Computed values

| Formula | Symmetry | System | Functional | Remark | Result |
|---|---|---|---|---|---|
| a-InGaZnO4 (cooled at 3 K/ps) with interstitial H | - | realization no. 3 of the 168-atom cell | HISS | a learned potential made the glass; the activation energy is too high, to judge by measurements | long-range migration barrier from the deepest site (charge +1) 1.26 eV |
| isolated Cu adatom at the B-type step (triangular microfacet) on Ir(111) | - | - | transition-state theory on PBEsol with r2SCAN+rVV10's prefactor | the same calculation in r2SCAN+rVV10 missed its lab check on barriers | rate per path of descending the step by a hop (25 °C) 340000 s⁻¹; rate per path of descending the step by a hop (100 °C) 8e+06 s⁻¹; rate per path of descending the step by a hop (250 °C) 2.9e+08 s⁻¹; rate per path of descending the step by a hop (400 °C) 2.2e+09 s⁻¹ |
| ZrAl | Cmcm, no. 63 | Al self-interstitial (Al(i)), lowest-energy non-dumbbell interstitial found, in an open site | PBEsol + dilute-defect thermodynamics | not checked against measurements | effective (Arrhenius) formation energy at 300 °C (stoichiometric crystal) 2.51 eV; effective (Arrhenius) formation energy at 300 °C (0.2 at.% excess Al) 1.93 eV; effective (Arrhenius) formation energy at 300 °C (0.2 at.% excess Zr) 3.09 eV |
| corundum (aluminium oxide) | - | oxygen divacancy (Vac(O)–Vac(O)), most favourable atomic arrangement for each defect charge | DFT-r2SCAN | the supercell may bias an open shell's anisotropy; not checked against measurements | slope of the formation energy with tensile biaxial strain in the (001) plane (charge +1, Fermi level at the valence band top) 95 meV/%; slope of the formation energy with tensile strain under uniaxial stress along [100] (charge +1, Fermi level at the valence band top, minimum over orientations) 22 meV/%; slope of the formation energy with tensile strain under uniaxial stress along [100] (charge +1, Fermi level at the valence band top, maximum over orientations) 52 meV/% |
| B-doped InGaZnO4 (R3m, 25% of Ga sites substituted, 3.1×10²¹ cm⁻³) | - | crystal with Ga and Zn in separate layers, periodic array of neutral dopants, at the undoped r2SCAN lattice, site symmetry 3m, no spin-orbit coupling | DFT-r2SCAN | not checked against measurements; the valence band edge is ill-defined | theoretical mean energy of the impurity band in the gap (above the valence band edge) 0.20 eV; theoretical bottom of the impurity band in the gap (above the valence band edge) 0.05 eV; theoretical top of the impurity band in the gap (above the valence band edge) 0.35 eV; filling of the impurity band in the gap 100 %; share on B of the impurity band in the gap 0.0 %; share on B's neighbors of the impurity band in the gap 42 % |
| β-Ga2O3 (C2/m) with Lu on 8.33% of the Ga sites (3.2×10²¹ cm⁻³) | - | periodic array of neutral dopants, site beside 6 O, at the undoped r2SCAN lattice, no spin-orbit coupling | TASK on r2SCAN geometries | not checked against measurements | number of free carriers per dopant in the host's bands 0.00 |
| Ru | P63/mmc | jump of one solute V atom into a neighboring Ru vacancy, 2.7 Å jump with fractional vector 1, 1, 0 | DFT-PBEsol | not checked against measurements | energy barrier 1.44 eV |
| 5-layer stack of WSe2 in AbA BcB CbC AcA CaC stacking | - | stacking order: bottom → top, anions: uppercase | r2SCAN+rVV10 | not checked against measurements | conduction band minimum relative to the vacuum above (at 0.53 of the way from Γ to K) -3.806 eV; share of the conduction band minimum on layer 1 from the bottom 6 %; share of the conduction band minimum on layer 2 from the bottom 17 %; share of the conduction band minimum on layer 3 from the bottom 27 %; share of the conduction band minimum on layer 4 from the bottom 33 %; share of the conduction band minimum on layer 5 from the bottom 16 % |
| Al cluster (n = 5) deposited on α-cristobalite SiO2(101) with 4.9 Q³ (single) silanols per nm² | - | most stable of the structures adsorbed flat | r2SCAN+rVV10 | may include a change of the surface itself | shortest Al-Al distance within the cluster 2.46 Å; shortest distance to a surface O atom 2.03 Å; net Hirshfeld spin moment on the cluster 0.9 μB; adhesion energy against the free cluster frozen in this shape (positive if bound) 1.20 eV |
| one adsorbed copper atom on the (110) surface of Cu | - | - | r2SCAN+rVV10 | this method missed its lab check on metal adatoms | adsorption energy from the free atom (negative if bound) -3.739 eV |
| TiSi | Pnma | F trapped at a vacancy of Ti, F next to 3 Ti and 3 Si | DFT-r2SCAN | rough, from a coarse k-mesh | relaxation volume 4.2 Å³ |
| the gas-phase ion-pair formation e⁻ + ZnHPh → ZnH⁺ + Ph⁻ + e⁻ | - | - | B2GP-PLYP-D3(BJ)//ωB97X-D3(BJ) | not checked against measurements | thermochemical threshold energy at 0 K 10.38 eV |
| a-In–Ga–Zn–O with cation ratio In:Ga:Zn = 1:3:6 | - | O atom (bonded to 2 Ga and 1 Zn at 1.86 to 1.99 Å), quenched structure 3, no defects | LAK on r2SCAN geometries | such values missed their lab check; a learned potential made the glass | quadrupole coupling C_Q of ¹⁷O 5.26 MHz |
| gaseous WOCl2⁺ | - | doublet, cation of: dichlorooxotungsten | ωB97X-D3(BJ) | - | Hirshfeld charge on the W atom 0.95 e; Hirshfeld charge on the O atom -0.16 e; Hirshfeld charge on each Cl atom 0.10 e; Hirshfeld spin population on the W atom 0.97; Hirshfeld spin population on the O atom -0.02; Hirshfeld spin population on each Cl atom 0.02 |
| a 5-layer stack of BN in Ab Ca Bc Cb Ba stacking | - | sites lettered from the bottom, anions in capitals | DFT (LDA) | not checked against measurements | spacing between the facing atomic planes of layers 1 and 2 (from the bottom) 3.228 Å; spacing between the facing atomic planes of layers 2 and 3 (from the bottom) 3.228 Å; spacing between the facing atomic planes of layers 3 and 4 (from the bottom) 3.248 Å; spacing between the facing atomic planes of layers 4 and 5 (from the bottom) 3.223 Å |
| otherwise clean 2×1 Si0.25Ge0.75(001) | - | reaction Cl* + H* → HCl(g) (recombinative desorption) at the two atoms of one dimer (Si-Cl and Si-H), lateral cell area of 2.51 nm² | r2SCAN+rVV10 | one random arrangement of the alloy | zero-point correction to the reaction energy (to the separated products) -0.08 eV |
| FeSi-type ruthenium monosilicide | - | Ni interstitial (Ni(i)), atoms exchanged with reservoirs of the pure elements | r2SCAN with HSE06 band edges | an unsure finite-size correction; a lower state may be missing; not checked against measurements | formation energy with Fermi level in mid gap 2.77 eV; most stable charge with Fermi level in mid gap 0.00 e |
| Rh5Si3 | Pbam, no. 55 | - | RPBE//rev-vdW-DF2 | - | harmonic enthalpy of formation at 298 K -0.735 eV/atom |
| asymmetric 21.8° grain boundary (1 -5 3)/(1 -17 5) (Σ21) in CsCl-type NiAl | - | - | DFT-r2SCAN | not checked against measurements; may depend on the cell's size | grain boundary energy 1.35 J/m² |
| ferroelectric LN | - | Al dopant on a Li site (Al(Li)) | DFT-HSE06 | the host's gap is unsure | transition level above valence band (+2/+1) 4.59 eV; transition level below conduction band (+2/+1) 0.64 eV |
| free pair of neutral scandium and cesium atoms | - | most stable electronic state found within the spin-unrestricted approach | scalar-relativistic r2SCAN | - | net number of unpaired spins (0.7 Å apart) 2; net number of unpaired spins (0.8 Å apart) 2; net number of unpaired spins (0.9 Å apart) 2; net number of unpaired spins (1 Å apart) 4; net number of unpaired spins (1.1 Å apart) 4; net number of unpaired spins (1.2 Å apart) 4 |
| gas-phase reaction AlH2(OSiMe3) → AlH + SiMe3(OH) | - | - | PBE0-D3(BJ) | not checked against measurements | reaction enthalpy at 298 K 271.7 kJ/mol; reaction entropy at 298 K and 1 bar 123 J/(mol K) |
| rutile-type TiO2 with 2 substitutional Al on the Ti sublattice and 1 vacancy on the O sublattice per 8-formula-unit cell | - | coherent (110) epitaxy on SnO2, most stable of the configurations tested, P1, ideal rutile setting with a ≤ b, single-domain state at 0 K, strain held fixed | DFT (LDA) | the same calculation in r2SCAN+rVV10 missed its lab check; the cell is polar, so this may be a frozen ferroelectric's response; undoped rutile TiO2 comes out much too soft | mean static permittivity 42.3; static permittivity normal to the film 45.3; static permittivity along a 38.6; static permittivity along b 41.2; static permittivity along c 47.0 |
| a free-standing (101) film of 12 cation layers cut from polar orthorhombic (Pca21) Hf0.5Zr0.5O2 | - | polar axis c, Hf and Zr in alternate planes, bare | r2SCAN on r2SCAN+rVV10 geometries | not checked against measurements | energy of the crystal that it was cut from relative to the bulk monoclinic (P21/c) phase 54.6 meV per cation |
| gaseous Al(vinyl) | - | name: vinylaluminium | ωB97M-V//ωB97X-D3(BJ) | not checked against measurements; more diffuse functions might bind the anion more; the ion is at best metastable | adiabatic electron affinity -0.01 eV; anion vertical detachment energy 0.02 eV |
| a-WO3 with 4.1 OH/nm² (W native oxide model) | - | full inhibitor layer of acetic acid (bound by AcOH + OH* → C2H3O2* + H2O), 1.46 nm² surface unit cell, packing density 3.4 molecules/nm² | r2SCAN+rVV10 | another form might fill its gaps; one patch of a glass that a learned potential made | highest occupied level of the slab (relative to vacuum) -7.12 eV; lowest unoccupied level of the slab (relative to vacuum) -5.09 eV |
| SiBr3Cl* → SiBr3* + Cl* on the Si/Ti-terminated C54-TiSi2(131) surface (lattice parameters a < b < c) | - | - | harmonic transition-state theory on r2SCAN+rVV10//rev-vdW-DF2 | the same calculation in rev-vdW-DF2 missed its lab check on barriers; it probably has a faster way to split; only an estimate, as no saddle converged; a reactant or product has no intact minimum | log10 of the backward rate constant in s⁻¹ (300 °C, per site at unit coverages) -11.9 |
| a-In–Ga–Zn–O with cation ratio In:Ga:Zn = 1:2:1 | - | hydroxyl's O at interstitial H (charge +1) | LAK with a full core hole on r2SCAN geometries | such values missed their lab check; a learned potential made the glass; some sites include a lasting rearrangement of the glass | centroid of the O K-edge absorption (over 528 to 548 eV, with 1 eV broadening, calibrated to ZnO's measured peak, highest of 15 sites) 540.03 eV; scatter (1σ) of the centroid of the O K-edge absorption (over 15 sites) 0.28 eV; shift of the onset of the O K-edge absorption (relative to the same atom without the defect, mean over 15 sites) 1.70 eV; shift of the onset of the O K-edge absorption (relative to the same atom without the defect, lowest of 15 sites) 0.89 eV; shift of the onset of the O K-edge absorption (relative to the same atom without the defect, highest of 15 sites) 2.54 eV; scatter (1σ) of the shift of the onset of the O K-edge absorption (over 15 sites) 0.52 eV |
| gas-phase reaction cyclo[C(CH3)(SiH3)CHCHCHCH] → cyclo[C(SiH3)CHCHCHCH] + CH3 | - | - | RPBE//PBE0-D3(BJ) | not checked against measurements | reaction enthalpy at 298 K 254.3 kJ/mol |
| an adatom of N on free-standing monolayer 2H-MoS2 | - | - | dielectric-dependent range-separated hybrid r2SCAN | the same atoms are lower as another defect; such values missed their lab check | transition level above valence band (+1/0) 0.55 eV; transition level below conduction band (+1/0) 2.21 eV; transition level relative to the vacuum level (+1/0) -6.11 eV; transition level above valence band (0/-1) 1.79 eV; transition level below conduction band (0/-1) 0.96 eV; transition level relative to the vacuum level (0/-1) -4.87 eV |
| octafluorocyclobutane adsorbed on Si0.5Ge0.5(100), with OH on each dimer's Si and H on its Ge, on alternate sides of the row | - | coverage 0.82 per nm², intact | rev-vdW-DF2//r2SCAN+rVV10 | not checked against measurements; one random arrangement of the alloy | adsorption energy (negative if bound) -0.33 eV |
| gas-phase reaction SnH3(SiMe3) → SnH2 + SiHMe3 | - | - | transition-state theory on r2SCAN-D4//PBE0-D3(BJ) | not checked against measurements | log10 of the high-pressure rate constant in s⁻¹ (200 °C) 0.4; log10 of the high-pressure rate constant in s⁻¹ (300 °C) 2.7; log10 of the high-pressure rate constant in s⁻¹ (400 °C) 4.2 |